trigonal Au7 Pd2 (space group P-31m), Au-site In (In_Au) (next to 6 Au and 6 Pd), on 1 of 21 sublattice sites / TM (remark: doubtful: it includes the strain energy of another functional's geometry) / energy of substitution: -1.21 eV
Cl4 O1 Ru1 Tl1, neutral Cl-site vacancy (V_Cl) in a sheet, 28-atom host supercell / DFT-r2SCAN / vertical distance between the top and bottom atoms: 3.501 Å / mean radial displacement of the defect's first coordination shell (positive outward): 0.223 Å / maximum host-atom displacement: 0.238 Å
rhombohedral Ca1 H1 P1 Zn1 (space group R-3m) / PET-OMAD-S (machine-learned potential) / mean atomic volume: 16.1 A^3/atom
monoclinic Ge3 Pd3 Ru1 Si1 (space group Pm) / vdW-DF-cx / density of states within about 0.4 eV of the Fermi energy: 0.315 states/eV per atom / mixing enthalpy with respect to Pm RuPd3Ge4 and Pm RuPd3Si4: 9.729 meV per atom
Hf5In (space group P4/mmm) / rev-vdW-DF2 / density of states within about 0.2 eV of the Fermi energy: 1.172 states/eV per atom
cubic In2 N1 Ti6 (space group Fm-3m), (111) face, 4.8 Å thick layer / r²SCAN+SOC (remark: doubtful: it includes the strain energy of another functional's geometry) / surface energy σ: 1.83 J m-2
Mn3Se4Te2 (space group P3m1), neutral Te-on-Se antisite (site 1 of 4), 36-atom cell / HISS (remark: doubtful: the k-mesh, or the interpolation on it, may be too coarse) / total spin magnetic moment of the cell: 36.82 μB
Ge1 Sb1 Te3, Sb-site Se (Se_Sb) in a sheet, on 1 of 8 sublattice sites / vdW-DF-cx / density of states within about 0.4 eV of the Fermi energy: 0.469 states/eV per atom
CaAl2Te4 (space group Cccm) / DFT-PBEsol / computed widest band gap in the vicinity of the Fermi level: 1.278 eV / computed ε(lowest unoccupied) − ε(highest occupied): 1.278 eV
tetragonal Cu2 Mg1 Zn4 (space group I4/mmm), Mg-site Ga (Ga_Mg), on 1 of 4 sublattice sites / DFT-r2SCAN / cell length a: 6.359 Å / cell parameter along the c axis: 4.914 Å / average distance from the impurity site to the 20 nearest atoms: 3.121 Å / ΔV/V (per-atom volumes): -0.021 %
trigonal Be1 Se2 Te1 Zn2 (space group P3m1), neutral Te-site vacancy (V_Te), 24-atom host supercell / DFT-r2SCAN / mean radial displacement of the defect's first coordination shell (positive outward): -0.124 Å / maximum host-atom displacement: 1.418 Å
orthorhombic As3 In7 P3 Sb1 (space group Imm2), neutral In-site vacancy (V_In) (site 5 of 7), 28-atom host supercell / DFT (LDA) / computed ε(lowest unoccupied) − ε(highest occupied): 0.000 eV
tetragonal Cs1 In6 K3 (space group I4mm) / DFT (LDA) (remark: doubtful: it includes the strain energy of another functional's geometry) / E_f: -0.18 eV/atom
orthorhombic Al1 La1 Mg1 Ni1 (space group Cmc2_1), (110) face, 4.0 Å thick layer / r²SCAN+rVV10 / electron work function: 3.48 eV
Ba3Ti2O6 (space group I4/mmm), (101) surface, 11.7 Å film / DFT-PBEsol / density of states within about 0.2 eV of the Fermi energy: 0.473 states/eV per atom
monoclinic La1 Ni2 O5 Y1 (space group Pm) / DFT-PBEsol / transverse elastic wave velocity in the polycrystal: 3.060 km s⁻¹ / Debye characteristic temperature from elastic data: 445.5 K
Zr6SiSb2 (space group P31m) / DFT-HSE06 (remark: doubtful: the average over energy may be far from the value at the Fermi level itself, and can even change the other way) / density of states within about 0.4 eV of the Fermi energy: 0.394 states/eV per atom
orthorhombic Al1 Au1 Ca1 Sr1 (space group Amm2) / DFT-r2SCAN / cell length a: 4.537 Å / b: 4.446 Å / cell parameter along the c axis: 11.61 Å
triclinic Pb1 S2 Se2 Sn2 Zn1 (space group P1) / DFT-PBEsol / cell length a: 4.060 Å / b: 6.826 Å / cell parameter along the c axis: 7.915 Å / mass density: 5.940 g/cm³ / avg. NN distance r_NN: 2.549 Å / mean nearest-neighbour distance of S: 2.496 Å
monoclinic Ag2 Br4 Pb1 (space group C2/m), (110) face, 12.7 Å thick layer / MS2 / electron affinity: 3.55 eV
trigonal P (phosphorus) (space group P-3m1), 2D slab, 2 ML / HSEsol / electron affinity: 4.29 eV
alpha-gallium oxide (space group R-3c), Ga-site W (W_Ga), on 1 of 16 sublattice sites / r²SCAN+rVV10 (remark: doubtful: it includes the strain energy of another functional's geometry) / energy of substitution: 3.15 eV
monoclinic Ba2 Mg1 O3 (space group C2/c), (001) face, 18.7 Å thick layer / DFT-r2SCAN / electron affinity: 1.05 eV
BaAg2Ge2 (space group Fmmm) / DFT-r2SCAN / bulk elastic modulus: 64 GPa
Y2Se3 (space group Fddd), (001) surface, 12.1 Å film / DFT-HSE06 / electron affinity: 3.24 eV
tetragonal Al1 In1 Zr2 (space group P4/mmm), (110) face, 8.6 Å thick layer / DFT-HSE06 / electron work function: 3.83 eV
monoclinic Al1 Ga1 N1 P1 (space group Cm), neutral P-site vacancy (V_P) (site 3 of 3), 36-atom host supercell / DFT-r2SCAN / mean radial displacement of the defect's first coordination shell (positive outward): -0.138 Å / maximum host-atom displacement: 0.335 Å
monoclinic Fe1 Pd6 Zn5 (space group C2/m), (100) face, 13.0 Å thick layer / DFT-r2SCAN / magnetic moment: 0.30 Bohr magnetons per atom
tetragonal Mg1 Ni3 (space group P-4m2), neutral antisite Mg on the Ni sublattice (Mg_Ni) (16-fold site), 24-atom host supercell / r²SCAN+rVV10 / density of states within about 0.4 eV of the Fermi energy: 0.900 states/eV per atom
TiNb5 (space group Cmmm), (100) surface, 9.2 Å film / PET-MAD-S 1.6 (machine-learned potential) / surface energy σ: 2.13 J m-2
Ti5Fe4Ga (space group P4/mmm) / HSEsol / density of states within about 0.4 eV of the Fermi energy: 0.266 states/eV per atom
orthorhombic Ag1 N2 Na1 O4 (space group Fdd2), neutral N-site vacancy (V_N) (site 2 of 2), 32-atom host supercell / mBEEF / total spin magnetic moment of the cell: 1 μB / maximum atom-resolved spin moment: 0.447 μB